DFT results

At the r2SCAN level, monoclinic MgMn2HgTe4 (space group Pm) (remark: not the ground state) shows an energy of formation of -0.59 eV/atom.

According to WC, tetragonal NbCuRhAl (space group P4mm) (remark: doubtful: it includes the strain energy of another functional's geometry) has an energy of formation of -0.43 eV/atom.

According to r2SCAN, tetragonal CdZn4O5 (space group I4/mmm) has an energy of formation of -1.42 eV/atom.

According to LDA, Sr2Au (space group Cmce) has an energy of formation of -0.50 eV/atom.

At the HSE06 level, tetragonal Ba3SiSe5 (space group I4/mcm) (remark: doubtful: it includes the strain energy of another functional's geometry) shows an energy of formation of -1.75 eV/atom.

At the vdW-DF3-opt1 level, monoclinic MgCd3S2Te2 (space group Cm) shows an energy of formation of -0.72 eV/atom.

According to PBEsol, monoclinic NaLiMgCl4 (space group P2/m) has an energy of formation of -1.90 eV/atom.

At the r2SCAN level, Ba4AsSe2F (space group P2/m) shows an energy of formation of -2.29 eV/atom.